r2SCAN+rVV10 on r2SCAN geometries predicts that an excess Ir atom in non-crystalline La2O3 (charge +1, Fermi level at mid-gap, mean over cells' lowest sites) (remark: not checked against measurements; a learned potential made the glass; the glass settled further in some cells) has a solution energy (against bulk Ir) of 1.36 eV and a solution energy (against a free Ir atom) of -6.21 eV.

optB86b-vdW on r2SCAN geometries predicts that a Ni dopant on a Ru site (Ni_Ru) in RuTi [Pm-3m] (rich limits set by the pure elements or spontaneous vacancies, ignoring other compounds) (remark: not checked against measurements) has a solution energy (Ru-rich, Ni from bulk Ni) of 1.06 eV and a solution energy (Ti-rich, Ni from bulk Ni) of -0.47 eV.

RPBE on r2SCAN geometries gives a Pd dopant on an Au site (Pd_Au) in AuAl2 [Fm-3m] (remark: not checked against measurements) a solution energy (against bulk Pd and bulk Au) of -0.66 eV.

RPBE on rescaled r2SCAN geometries predicts that a N interstitial defect (N_i) in Au [Fm-3m] (most stable site, N next to 4 Au, N taken from N2 gas) (remark: the same calculation in r2SCAN missed its lab check on heats of solution) has a solution energy (without zero-point energy) of 4.06 eV and a solution energy (with zero-point energy from r2SCAN) of 4.08 eV.

DFT-r2SCAN predicts that a Cu dopant on a Nb site (Cu_Nb) in NbSi2 [P6222] (rich limits set by the pure elements or spontaneous vacancies, ignoring other compounds) (remark: not checked against measurements) has a solution energy (Nb-rich, Cu from bulk Cu) of 3.59 eV and a solution energy (Si-rich, Cu from bulk Cu) of 1.98 eV.

HSE06 on r2SCAN geometries gives a single Rh interstitial in amorphous SiO2 containing one OH group for every six Si atoms (charge +1, Fermi level at mid-gap, mean over cells' lowest sites) (remark: not checked against measurements; the glass is a bond-switching model) a solution energy (against a free Rh atom) of -2.08 eV.

PBE0-D3(BJ) on r2SCAN+rVV10 geometries gives one Ar atom in a-Sc2O3 (at one cell's lowest site, centred 2.06 Å from the nearest atom of the undisturbed glass, closest contact Ar to O 2.53 Å) (remark: not checked against measurements; a learned potential made the glass; bonds of the glass change) a solution energy (from the free gas, negative if bound) of 2.41 eV.

DFT-r2SCAN gives an Os dopant on a Hf site (Os_Hf) in HfC [Fm-3m] (remark: not checked against measurements) a solution energy (against bulk Os and bulk Hf) of 4.53 eV.

RPBE on r2SCAN geometries gives interstitial W in Ta2N [P-31m] (remark: not checked against measurements) a solution energy (against bulk W) of 7.68 eV.

HSE06 on r2SCAN geometries predicts that an excess Ni atom in non-crystalline ZrSiO4 (charge 0, mean over cells' lowest sites) (remark: not checked against measurements; a learned potential made the glass) has a solution energy (against a free Ni atom) of -1.88 eV.

PBEsol on r2SCAN geometries gives a Cd interstitial defect (Cd_i) in Pd2Si [P-62m] (remark: not checked against measurements) a solution energy (against bulk Cd) of 0.87 eV.

r2SCAN+rVV10 on rescaled r2SCAN geometries predicts that the bound vacancy–boron pair in Ta [P42/mnm] (the lowest of the inequivalent Ta sites, B next to 10 Ta, including the vacancy's formation, B taken from B2H6 with release of H2) (remark: not checked against measurements) has a solution energy (without zero-point energy) of 1.01 eV and a solution energy (with zero-point energy from r2SCAN) of 0.61 eV.

DFT-r2SCAN gives an excess Nb atom in non-crystalline Ta50N32O18 (relaxed from the largest voids, mean over sites) (remark: not checked against measurements; a learned potential made the glass; the glass settled further at some sites) a solution energy (against bulk Nb) of 0.43 eV.

RPBE on rescaled r2SCAN geometries gives S trapped at a vacancy of Nb in NbAl3 [I4/mmm] (S next to 8 Al, including the vacancy's formation, S taken from S2 gas, removed Nb referred to the pure element) (remark: not checked against measurements) a solution energy (without zero-point energy) of 1.67 eV and a solution energy (with zero-point energy from r2SCAN) of 1.70 eV.

RPBE on r2SCAN geometries predicts that a Fe dopant on a Zr site (Fe_Zr) in ZrN [Fm-3m] (rich limits set by the pure elements or spontaneous vacancies, ignoring other compounds) (remark: not checked against measurements) has a solution energy (Zr-rich, Fe from bulk Fe) of 3.07 eV and a solution energy (N-rich, Fe from bulk Fe) of 1.10 eV.

HSE06 on r2SCAN geometries predicts that an added Fe atom in organosilicate glass (SiCOH), methyl-to-silicon ratio 2:3 (charge 0, mean over cells' lowest sites) (remark: not checked against measurements; the glass is a bond-switching model) has a solution energy (against a free Fe atom) of -0.70 eV.